First-principles data

ordered Ga₀.₇₅Al₀.₂₅P (P4̄3m), Na at the Al position (NaAl), ordered structure, atoms exchanged with the bulk elements by r2SCAN with HSE06 band edges (remark: not checked against measurements) → E_form (EF at midgap) 3.03 eV, equilibrium charge state for a mid-gap Fermi level -2 e